Calculated properties

monoclinic NH4FePO4·H2O in Pc / r²SCAN+U+rVV10 / electric field gradient V_zz at N: 1.18 ×10²¹ V/m² / EFG asymmetry (N): 0.23 / N quadrupolar coupling constant C_Q (absolute value): 0.585 MHz / maximum nitrogen nuclear quadrupole resonance (NQR) frequency: 0.473 MHz / electric field gradient V_zz at Fe: 18.3 ×10²¹ V/m² / EFG asymmetry (Fe): 0.15
Cu2FeSiS4 in Pmn21 / r2SCAN / electric field gradient V_zz at Si: 0.22 ×10²¹ V/m² / EFG asymmetry (Si): 0.32
triclinic C9H16B9NO in P-1 / r²SCAN+rVV10 / electric field gradient V_zz at O: 13.7 ×10²¹ V/m² / EFG asymmetry (O): 0.07 / O quadrupolar coupling constant C_Q (absolute value): 8.47 MHz / maximum oxygen nuclear quadrupole resonance (NQR) frequency: 2.54 MHz / electric field gradient V_zz at N: -3.93 ×10²¹ V/m² / EFG asymmetry (N): 0.89
monoclinic AgPdP2O7 in C2 / r2SCAN / electric field gradient V_zz at Ag: -4.45 ×10²¹ V/m² / EFG asymmetry (Ag): 0.32 / electric field gradient V_zz at P: 5.72 ×10²¹ V/m² / EFG asymmetry (P): 0.31